Calculated properties

| Crystal | Symmetry | System | Theory | Substitutional energy [eV] |
|---|---|---|---|---|
| ThCr2Si2-type BaRh2As2 | I4/mmm | P substituting for As, 1 in 10 | GGA-PBEsol | -0.54 |